epsilon-tantalum mononitride (P-62m), substitutional Co on the Ta site (Co_{Ta}) (6-fold site), substituted fraction x = 1/18 / GGA-PBEsol / density of states within about 0.4 eV of the Fermi level: 0.182 states/eV per atom